First-principles data

We ran HSE06+BSE on LuOBr [Pmmn] (remark: doubtful) and found that its E_B of the lowest-lying direct exciton is 0.907 eV, its photon energy of the first optically allowed exciton resonance is 4.933 eV and its refractive index at 589 nm including excitonic effects is 2.020.

We ran HSEsol on Hf2NbGa2 [P4/mbm] and found that its density of states within about 0.2 eV of the Fermi energy is 0.638 states/eV per atom.

We ran PBEsol on B2 PuTe and found that its density of states within about 0.2 eV of the Fermi energy is 2.208 states/eV per atom, its Fermi velocity averaged over the Fermi surface is 0.893 10⁵ m/s, its degree of spin polarisation around E_F is 94.31 %, its G_H is 38.26 GPa, its Young's modulus (Voigt–Reuss–Hill average) is 96.49 GPa and its elastic tensor component C11 is 116.5 GPa.

When orthorhombic Ga5N2P2As [Imm2] (uniaxial strain ε = +1% along [010]) is calculated with GW (G₀W₀@r²SCAN), the calculated electronic band gap is 1.47 eV.

We ran HSE06 on tetragonal CrHfF6 [I4/mmm] (AFM, alternating (101) planes) and found that its largest on-site spin moment is 3.760 μB.

When rhombohedral CoRh3Sb4S4 [R3] is calculated with HSE06, the CBM effective mass is 2.31 m0.

We ran PBEsol on NiSeO4 [Cmcm] (remark: not the ground state) and found that its calculated electronic band gap is 0.37 eV.

We ran vdW-DF2 on tetragonal Sr2FeNbO6 [I4/m] (remark: not the ground state; doubtful) and found that its CBM effective mass is 0.89 m0.